compound & space group & functional & calculated GLLB-SC direct–fundamental gap difference [eV] \\
\hline
BaSn(BO3)2 & R-3 & GLLB-SC & 0.23 \\
AlCsMo₂O₈ & P3̄m1, #164 & GLLB-SC & 0.00 \\